Simulation summary

Calculations on CuNbTe2 [No. 11] with r2SCAN yield a formation energy from the elements of -0.40 eV/atom.
Calculations on AlGeSe [No. 166] with r²SCAN+rVV10 yield a formation energy from the elements of -0.58 eV/atom.
With r²SCAN+rVV10, we obtain for Zr5CuBi3 [No. 193] a formation energy from the elements of -0.51 eV/atom.
Calculations on FeCo3Ge [No. 63] with r2SCAN yield a formation energy from the elements of -0.13 eV/atom.
Calculations on BaTaO3 [Pm-3m] with r2SCAN yield a formation energy from the elements of -3.14 eV/atom.
Calculations on Na7Al3O8 [No. 2] with r2SCAN yield a formation energy from the elements of -2.37 eV/atom.
Calculations on MnCo3Ge2 [No. 164] with r2SCAN yield a formation energy from the elements of -0.16 eV/atom.
With r2SCAN, we obtain for Hf3C2S [No. 194] a formation energy from the elements of -1.36 eV/atom.
Calculations on Ca2YNbO6 [No. 14] with r2SCAN yield a formation energy from the elements of -3.39 eV/atom.
Calculations on Zn2SnS4 [No. 82] with r2SCAN yield a formation energy from the elements of -0.73 eV/atom.
With PBEsol, we obtain for Zr2IrZn [No. 225] a formation energy from the elements of -0.51 eV/atom.
In the lab, La2(CN2)3 (phase not stated) shows a formation enthalpy of -229 kcal/mol, or -0.903 eV/atom (298 K). With r2SCAN, we obtain for La2(CN2)3 [No. 12] a formation energy from the elements of -0.92 eV/atom.
Calculations on SrPtGa [No. 62] with r2SCAN yield a formation energy from the elements of -0.87 eV/atom.
With r2SCAN, we obtain for InTi3N2 [No. 194] a formation energy from the elements of -1.45 eV/atom.
Calculations on Heusler Pd2HfAl [No. 225] with r2SCAN yield a formation energy from the elements of -0.83 eV/atom.
Calculations on Zr10Ga3Sb3 [P-62m] with r2SCAN yield a formation energy from the elements of -0.73 eV/atom.
With r2SCAN, we obtain for La6CoPb2 [Fm-3m] a formation energy from the elements of -0.47 eV/atom.
Calculations on Ni4GaGe [No. 26] with r²SCAN+rVV10 yield a formation energy from the elements of -0.32 eV/atom.
Calculations on ZrTi2Sb [No. 63] with r2SCAN yield a formation energy from the elements of -0.58 eV/atom.
Calculations on ThBC [P4122] with r²SCAN+rVV10 yield a formation energy from the elements of -0.59 eV/atom.
Calculations on Hf2Sn [No. 194] with r2SCAN yield a formation energy from the elements of -0.32 eV/atom.
With r2SCAN, we obtain for CaPbF4 [No. 123] a formation energy from the elements of -3.38 eV/atom.
With r2SCAN, we obtain for KOCN [Ima2] a formation energy from the elements of -1.08 eV/atom.
With r²SCAN+rVV10, we obtain for In4Bi3Sb [No. 215] a formation energy from the elements of -0.08 eV/atom.
Calculations on ZrTa2N [No. 129] with r2SCAN yield a formation energy from the elements of -0.94 eV/atom.
With r2SCAN, we obtain for CaCd(CO3)2 [R-3] a formation energy from the elements of -1.97 eV/atom.
Calculations on WAlSi [P3212] with r2SCAN yield a formation energy from the elements of -0.25 eV/atom.
With r2SCAN, we obtain for Sr2PdSn6 [Cmce] a formation energy from the elements of -0.52 eV/atom.
With r2SCAN, we obtain for benitoite-type BaSnSi3O9 a formation energy from the elements of -2.89 eV/atom.
With r2SCAN, we obtain for Ca2Au2Pb [P4/mbm] a formation energy from the elements of -0.77 eV/atom.
Calculations on TaV [No. 221] with r²SCAN+rVV10 yield a formation energy from the elements of 0.00 eV/atom.
With r2SCAN, we obtain for HgCd2O3 [No. 12] a formation energy from the elements of -0.98 eV/atom.